DFT-r2SCAN predicts that a (1 0 0)-oriented CaBe2N2 surface (space group No. 140) (11.1 Å film) has an electron affinity (EA) of 2.76 eV.
DFT-PBEsol predicts that a (0 1 0)-oriented W2RuSe4 surface (space group No. 2) (13.2 Å film) has an electron affinity (EA) of 4.32 eV.
DFT (LDA) predicts that an ultrathin sheet of In2SeS (space group No. 186) (1 layer) (remark: doubtful) has an electron affinity (EA) of 4.90 eV.
DFT-HSE06 predicts that a (0 0 1)-oriented YAgSe2 surface (space group No. 113) (8.6 Å film) has an electron affinity (EA) of 3.28 eV.
DFT-PBEsol gives the (100) surface of CsPb2F5 (space group I4/mmm) (9.4 Å film) (remark: doubtful: the cells may differ in a second way, such as a distortion that only some of them made, so their differences needn't come from the stated change) an electron affinity (EA) of 1.42 eV.
DFT-r2SCAN predicts that a (11-20)-oriented Hg2Zn2S3Te surface (space group No. 156) (6.1 Å film) has an electron affinity (EA) of 3.99 eV.
r2SCAN+SOC predicts that the (11-20) surface of Sr2P (space group R-3m) (8.8 Å film) has an electron affinity (EA) of 2.43 eV.
r2SCAN+rVV10 predicts that a (11-20)-oriented BiSF surface (space group No. 186) (8.1 Å film) has an electron affinity (EA) of 3.52 eV.
BEEF-vdW predicts that the neutral O vacancy (Vac_O) in a sheet of VOF3 (40-atom cell) (remark: doubtful) has an electron affinity (EA) of 6.77 eV.
SG4 predicts that a (11-20)-oriented Rb2K2CdP2 surface (space group No. 166) (14.5 Å film) has an electron affinity (EA) of 2.08 eV.
DFT-HSE06 gives a (1 0 1)-oriented BaCaPb surface (space group No. 129) (13.3 Å film) an electron affinity (EA) of 3.74 eV.
DFT-HSE06 gives a (1 0 0)-oriented In3Al2P3As2 surface (space group No. 44) (4.1 Å film) an electron affinity (EA) of 3.34 eV.
DFT (LDA) gives a (1 0 0)-oriented KPdH surface (space group No. 63) (8.2 Å film) an electron affinity (EA) of 3.08 eV.
HSE12 predicts that a (1 1 0)-oriented MgHg2SSe2 surface (space group No. 36) (12.6 Å film) has an electron affinity (EA) of 4.20 eV.
optB88-vdW predicts that a (1 0 0)-oriented Tl2HgSnTe4 surface (space group No. 121) (12.6 Å film) has an electron affinity (EA) of 4.64 eV.
DFT-PBEsol gives a (11-20)-oriented CsMnBiCl6 surface (space group No. 149) (3.4 Å film) an electron affinity (EA) of 3.95 eV.
DFT (LDA) predicts that an ultrathin sheet of WMoS2Se2 (space group No. 26) (2 layers) has an electron affinity (EA) of 4.26 eV.
r2SCAN+SOC gives a (11-20)-oriented InSn2Te3 surface (space group No. 164) (8.8 Å film) an electron affinity (EA) of 4.27 eV.
DFT (LDA) predicts that a (1 0 0)-oriented Rb4IrO4 surface (space group No. 87) (12.2 Å film) (remark: not the ground state) has an electron affinity (EA) of 0.96 eV.
DFT-PBEsol predicts that a (1 0 0)-oriented SrGeV2O8 surface (space group No. 12) (4.2 Å film) has an electron affinity (EA) of 5.30 eV.
DFT (LDA) gives an ultrathin sheet of ScInS3 (space group No. 36) (1 layer) an electron affinity (EA) of 4.83 eV.
HSE12 gives a (1 1 0)-oriented AuSbTe surface (space group No. 15) (12.6 Å film) an electron affinity (EA) of 4.24 eV.
WC gives the (010) surface of Ag2HgSiS3Se (space group Cm) (3.9 Å film) an electron affinity (EA) of 4.74 eV.
DFT (LDA) gives a sheet of BiSbTe3 (space group R3m) (2 layers) an electron affinity (EA) of 4.70 eV.
DFT-PBEsol predicts that the (010) surface of Cd2HgSSe2 (space group Cmc21) (11.0 Å film) has an electron affinity (EA) of 4.71 eV.
DFT-PBEsol predicts that a (0 1 0)-oriented Mg2Cd3S2Se3 surface (space group No. 8) (6.3 Å film) has an electron affinity (EA) of 3.83 eV.
In the lab, ZnTe (F-43m) shows an electron affinity of 3.5 eV (300 K). DFT-PBEsol predicts that the (100) surface of ZnTe (space group P42/mnm) (18.5 Å film) has an electron affinity (EA) of 3.69 eV.
AM05 gives the (110) surface of Sr3CaS4 (space group P4/mmm) (5.9 Å film) an electron affinity (EA) of 1.41 eV.
HISS predicts that a (1 1 0)-oriented CsVCl6 surface (space group No. 216) (14.2 Å film) has an electron affinity (EA) of 6.02 eV.
optB88-vdW predicts that a (0 1 0)-oriented Fe2P2O7 surface (space group No. 12) (4.0 Å film) has an electron affinity (EA) of 4.43 eV.
DFT-PBEsol predicts that a (0 1 0)-oriented Ba4SiCl4 surface (space group No. 12) (9.3 Å film) has an electron affinity (EA) of 1.91 eV.
DFT-HSE06 gives a (1 0 0)-oriented AlB2As3 surface (space group No. 119) (8.9 Å film) an electron affinity (EA) of 4.78 eV.